Computed values

Within r2SCAN, the (101) surface of BeAl4Te7 (C2) is found to have a surface energy of 0.36 J m⁻².

the (010) Li5Cu4V3S12 surface (P222) was studied in r2SCAN (remark: may be polar), where its surface energy equals 0.45 J m⁻².

Within r2SCAN+rVV10, the (102) Ba2SnSbO6 surface (I4/mmm) is found to have a surface energy of 0.88 J m⁻².

the (21-31) hexagonal C40 titanium disilicide surface was studied in r2SCAN, where its surface energy equals 1.86 J m⁻².

the (210) AgTe2 surface (Pa-3) was studied in r2SCAN+rVV10, where its surface energy equals 0.44 J m⁻².

Within r2SCAN, the (100) surface of LaNdRhIrO6 (P21) is found to have a surface energy of 1.62 J m⁻².

Within r2SCAN, the (100) In3Sn3Sb2 surface (P-4m2) is found to have a surface energy of 0.53 J m⁻².

Within PBEsol, the (100) HfTiNb3Tc surface (P4mm) is found to have a surface energy of 2.35 J m⁻².

Within r2SCAN, the (210) surface of MoB (Pnma) is found to have a surface energy of 2.49 J m⁻².

the (001) Fr2Si4O9 surface (C2/m) was studied in r2SCAN, where its surface energy equals 0.23 J m⁻².

the (011) SbTe5 surface (P2/m) was studied in r2SCAN+rVV10 (remark: perhaps lowered by a distortion), where its surface energy equals 0.33 J m⁻².

the (010) Si2O3Se surface (Ima2) was studied in r2SCAN+rVV10, where its surface energy equals 1.25 J m⁻².

Within r2SCAN, the (10-1) calcium metagermanate wollastonite surface is found to have a surface energy of 0.76 J m⁻².

Within r2SCAN, the (221) surface of PtZn4 (P213) is found to have a surface energy of 1.11 J m⁻².

the (0001) Be2(NH3)B2N2F4 surface (P3) was studied in r2SCAN+rVV10, where its surface energy equals 0.06 J m⁻².

the (211) cubic perovskite strontium metasilicate surface was studied in r2SCAN, where its surface energy equals 0.52 J m⁻².

the (301) FeNiAs6 surface (Pn-3) (without spin polarization) was studied in r2SCAN, where its surface energy equals 1.18 J m⁻².

Within r2SCAN, the (120) surface of MgZnO2 (Pmc21) is found to have a surface energy of 1.32 J m⁻².

Within r2SCAN, the (001) Rb4SnO4 surface (P2_12_12_1) is found to have a surface energy of 0.34 J m⁻².

the (10-15) Ti4GeB4N surface (P-6m2) was studied in r2SCAN, where its surface energy equals 2.50 J m⁻².

Within r2SCAN, a (11-20) slab of bazirite (barium zirconium trisilicate) is found to have a surface energy of 1.45 J m⁻².

Within r2SCAN, the (001) Rb3Zn4As4Br surface (Amm2) is found to have a surface energy of 0.24 J m⁻².

Within r2SCAN, the (011) HgTa3O7F3 surface (Amm2) is found to have a surface energy of 0.44 J m⁻².

Within r2SCAN, the (001) BaSr3OTe3 surface (P4/nmm) is found to have a surface energy of 0.17 J m⁻².

the (112) NaSmW2O8 surface (I-4) was studied in r2SCAN+rVV10, where its surface energy equals 0.85 J m⁻².

Within PBEsol, the (100) surface of Heusler Cu2HfAl (Fm-3m) is found to have a surface energy of 2.16 J m⁻².

the (111) Ra2TiSnO6 surface (Fm-3m) was studied in r2SCAN, where its surface energy equals 1.72 J m⁻².

Within r2SCAN, the (051) surface of MgAl3GeN5 (C2221) is found to have a surface energy of 2.32 J m⁻².

Within r2SCAN, the (101) surface of Ba3AlO4F (Pnma) is found to have a surface energy of 0.73 J m⁻².

Within r2SCAN, the (112) surface of ZnGa2TiN4 (I-42m) (remark: may be polar) is found to have a surface energy of 2.29 J m⁻².

the (100) GeSiB2As4O13 surface (P2_1) was studied in r2SCAN (remark: may be polar), where its surface energy equals 0.59 J m⁻².

Within r2SCAN, the (100) surface of Ba4LuYGa2O10 (P-1) is found to have a surface energy of 0.94 J m⁻².